Computed values

According to rev-vdW-DF2, Mo(cyclo[CCHCHCHCHCH])(C6H6) adsorbed on Mo(110) has a shortest bond from adsorbate Mo to surface Mo of 2.41 Å, a shortest bond from adsorbate C to surface Mo of 2.14 Å, a longest Mo-C bond length within the adsorbate of 2.36 Å and a longest C-C bond length within the adsorbate of 1.49 Å.